r²SCAN gives CaYPt2Sb2 (P-4m2) (remark: with spin-orbit coupling) a formation energy ΔEcp relative to the most competing phases of 61 meV per atom.
r²SCAN+rVV10 gives Y4Mg4ON2Se5BrF (P-1) a formation energy ΔEcp relative to the most competing phases of 26 meV per atom.
r²SCAN predicts that Nb2CBi2 (P-3m1) (remark: with spin-orbit coupling) has a formation energy ΔEcp relative to the most competing phases of 54 meV per atom.
r²SCAN gives Ba4PoO6 (R-3c) a formation energy ΔEcp relative to the most competing phases of 8 meV per atom.
r²SCAN gives ScTi3Sn7SbO16 (C2/m) a formation energy ΔEcp relative to the most competing phases of 45 meV per atom.
r²SCAN predicts that Ag14Hg7RuSi6O28 (C2) (remark: with spin-orbit coupling) has a formation energy ΔEcp relative to the most competing phases of 103 meV per atom.
r²SCAN+rVV10 gives PbAu7TcSb7F48 (P-1) (remark: with spin-orbit coupling) a formation energy ΔEcp relative to the most competing phases of 87 meV per atom.
r²SCAN gives HfZr7AgAl2Pb4N4 (Pm) (remark: with spin-orbit coupling) a formation energy ΔEcp relative to the most competing phases of 111 meV per atom.
r²SCAN predicts that ZnZr(PO4)2 (I-4m2) has a formation energy ΔEcp relative to the most competing phases of 14 meV per atom.
r²SCAN predicts that KC3ON4H (C2/c) has a formation energy ΔEcp relative to the most competing phases of 39 meV per atom.
r²SCAN+rVV10 predicts that Ge34Sb5 (P-1) has a formation energy ΔEcp relative to the most competing phases of 62 meV per atom and a DOS at the Fermi level of 0.11 per eV per atom.
r²SCAN+rVV10 gives Ag4Nb5MoO15F5 (P1) a formation energy ΔEcp relative to the most competing phases of 43 meV per atom.
r²SCAN predicts that Sr8Hf3Ge5O24 (Pm-3m) has a formation energy ΔEcp relative to the most competing phases of 29 meV per atom.
r²SCAN gives Ta5NbIr4Pt2Al4Sb2 (C222) a formation energy ΔEcp relative to the most competing phases of 28 meV per atom.
r²SCAN+U predicts that W4PoO15 (P-1) (remark: with spin-orbit coupling) has a formation energy ΔEcp relative to the most competing phases of 92 meV per atom.
r²SCAN predicts that Dy15AsO24 (P1) has a formation energy ΔEcp relative to the most competing phases of 41 meV per atom.